Compound  System  Method  Remark  H-N ICOHP (avg.), added H attached to 1 N [eV]  avg. H-N bond order from ICOBI, added H on 1 N
NH<sub>2</sub>/H-terminated GaN(10-10) (NH<sub>2</sub> on every top Ga, H on every top N) with 1.0 HCl nm⁻² adsorbed  surface area of 0.99 nm² per cell  r2SCAN+rVV10  from a provisional projection  -8.55  0.76
OH/H-terminated AlN(10-10) (OH on every top Al, H on every top N) with 6.5 HCl nm⁻² adsorbed  surface area of 0.93 nm² per cell  r2SCAN+rVV10  a rebuilt layer, which a real surface needn't reach; from a provisional projection; the starting surface has a lower form  -8.62  0.82